First-principles data

r2SCAN molecular dynamics predicts that the recoil ejection of F from the surface of rearranged form of amorphous Al2O3 with F (kick along the outward normal to the F atom, which has 2 F-Al bonds to the surface and lies 1.58 Å below the highest atom, 1.11 nm² cell at 0 K) (remark: not checked against measurements; a learned potential made the glass) has an estimated outward kinetic energy E_k retained by the fluorine atom after ejection by a recoil of 9.44 eV of 0.41 eV and an estimated outward kinetic energy E_k retained by the fluorine atom after ejection by a recoil of 11.03 eV of 2.24 eV.
r2SCAN molecular dynamics gives the recoil ejection of F from the surface of clean Mo(100) surface after addition of 20.2 F/nm² (outermost F atom with 1 F-Mo bond to the surface, recoil along the outward surface normal, 0.79 nm² cell, 0 K) (remark: not checked against measurements) an estimated outward kinetic energy E_k retained by the fluorine atom after ejection by a recoil of 6.081 eV of 0.31 eV and an estimated outward kinetic energy E_k retained by the fluorine atom after ejection by a recoil of 8.01 eV of 2.44 eV.
r2SCAN molecular dynamics gives the recoil ejection of F from the surface of HfO₂(-111) in its monoclinic phase, terminated by 2.3 terminal and 2.3 bridging OH per square nanometre, with OH then replaced by F at a density of 3.1 per square nanometre (primary knock-on atom F, 0.81 Å deeper than the outermost atom, 2 F–Hf bonds to the slab, directed along the normal toward vacuum, 1.31 nm² cell, 0 K) (remark: not checked against measurements; it probably comes clear as an ion, and the cost of making it neutral is counted) an estimated outward kinetic energy E_k retained by the fluorine atom after ejection by a recoil of 7.957 eV of 0.16 eV.
r2SCAN molecular dynamics predicts that the recoil ejection of F from the surface of clean Cu(111) surface after addition of 6.1 F/nm² (T = 0 K, cell area A = 0.66 nm², outward recoil ⊥ surface, outermost F bound to 3 substrate Cu atoms) (remark: not checked against measurements) has an estimated outward kinetic energy E_k retained by the fluorine atom after ejection by a recoil of 4.32 eV of 0.15 eV and an estimated outward kinetic energy E_k retained by the fluorine atom after ejection by a recoil of 5.934 eV of 1.80 eV.